DFT results

Formula, Space group, Functional, Mean atomic volume [A^3/atom]
Cu5Al2, R-3m, DFT-PBEsol, 12.4